Calculated properties

1. the reaction Ru(C2H5)Cp(CO)2(g) + 19/3 O3(g) → Ru(s) + 7 CO2(g) + 2 CO(g) + 5 H2O(g): CCSD(T) with measured sublimation enthalpies ΔH_298K for the reaction -50.80 eV
2. dried a-SiO$_2$ slab with a free OH coverage of 1.4 nm⁻² and strained Si exposed at the surface, O atom (bonded to H and C; donating an H bond to O) of intact adsorbed EtCOOH, θ = 0.69 nm⁻²: r2SCAN on r2SCAN+rVV10 geometries (remark: one small patch, and a learned potential made the glass; the surface is metastable, as it has a lower form; at best metastable, as a reacted form is lower) Bader effective charge of oxygen in the ground state -1.20 e, Bader charge on core-ionised O, counting the hole's positive charge -0.69 e, Bader electrons gained by the adsorbate upon core-hole creation (overestimates the charge transfer) 0.17
3. aqueous conversion of [BaF(OH)(H2O)7] (distorted tricapped trigonal prismatic, singlet) to [BaF(OH)(H2O)6] (square antiprismatic, singlet), balancing H2O in the liquid state: ωB97M-V/SMD//B3LYP-D4 with no outer waters (remark: not checked against measurements) ΔG° at 25 °C -17.2 kJ mol⁻¹
4. MgO(100) surface, no adsorbates or surface termination groups, reaction HfCl4 → HfCl3* + Cl* (dissociative adsorption), 1.41 nm² simulation cell: HSE06-D3(BJ)//r2SCAN+rVV10 (remark: not checked against measurements) ΔE$_{ads}$ before reaction (negative if bound) -2.95 eV
5. a free-standing (100) film of 4 cation layers cut from monoclinic (P21/c) HfO2, bare: HSE06 on r2SCAN+rVV10 geometries (remark: not checked against measurements; the k-mesh can miss a band edge) average ionization potential of the two surfaces 8.29 eV, electron affinity χ (two-surface average) 3.03 eV, theoretical bandgap energy (counting any surface states) 5.2 eV
6. amorphous Si3N4 with 4.3 NH2 and 4.3 NH per nm², reaction N-H* + HfCp(NMe2)3 → N-Hf(C5H5)(NMe2)2* + HNMe2 (HfCp(NMe2)3 = (cyclopentadienyl)tris(dimethylamido)hafnium) at a full inhibitor layer of methanesulfonic acid (bound by MeSO3H + NH2* → CH3SO3* + NH3; 3.4 per nm²), less one molecule per cell,, 1.16 nm² cell: rev-vdW-DF2//r2SCAN+rVV10 (remark: not checked against measurements; its edge-sharing tetrahedra may be unusually reactive; one patch of a glass that a learned potential made; the slab has a lower form) reaction energy between isolated reactants and isolated products 0.51 eV
7. process e⁻ + TiF(NH$_3$) → TiF⁻ + NH$_3$ (DEA, gas phase): PBE0-D3(BJ)//ωB97X-D3(BJ) (remark: not checked against measurements; a ground state's spin is unsure) 0 K thermochemical limit for the reaction 0.18 eV
8. isolated system of one neutral hafnium atom and one neutral lead atom, lowest-energy state found, classical scattering from the repulsive branch, as a function of c.m. collision energy: scalar-relativistic MP2 (remark: not checked against measurements) σ$_{MT}$(E = 100 eV) 5.93 Å², σ$_{MT}$(E = 300 eV) 3.85 Å²